First-principles data

crystal	space group	case	method	remark	result
HfMoAs2O2	C2/m	-	TPSS	-	theoretical E_g 0.00 eV
ordered In0.5Ga0.5As	P3m1	-1.5% (11-20) biaxial strain	GFN1-xTB (tight binding)	-	volume 24.7 Å3/atom
ordered In0.25Ga0.75P0.5Sb0.5	Pm	-	DFT-PBE	-	density of states N(E) averaged over approximately E_F ± 0.2 eV 0.047 states/eV per atom
SbSi	P-6m2	-	DFT-PBE	-	E_f 0.63 eV per atom
ordered Zr0.5Ti0.5Ir2	F-43m	-	PET-MAD-S 1.6 (machine-learned potential)	-	volume 16.3 Å3/atom
cubic perovskite O3SrTi	-	-	rigid-ion Morse (force field)	-	energy per atom referenced to the Amm2 structure 0.00 meV/atom
AlLa2MnO6	P4/mmm	at 12 gigapascals	vdW-DF-cx	doubtful	degree of spin polarisation around E_F -51.66 %; highest spin magnetic moment among all atomic sites 2.882 μ_B
Hf2N4Si	Cc	lattice parameters set to Ge2SiN4 values	HSE06@PBE	-	theoretical E_g 1.55 eV
trigonal BaSi2	P-3m1	-	PET-OMat-S (machine-learned potential)	-	lowest optical-branch frequency at the BZ center (negative for an imaginary mode) 134.5 cm-1
Co5Fe6Mn	Pmmm	-	DFT-PBEsol	-	magnetization M 2.18 μ_B/atom
NV2	I4_1/amd	+3.38% shear, axes [110] and [001]	DFT-PBE	-	density of states N(E) averaged over approximately E_F ± 0.2 eV 0.878 states/eV per atom
ordered ZrSSe0.5Te0.5	P3m1	-	PBE+D3(BJ)	-	calculated density 5.276 g cm⁻³; mean NN distance 2.665 angstrom; unit-cell edge length a 3.608 angstrom; average distance from the Zr site to its 6 nearest neighbors 2.689 angstrom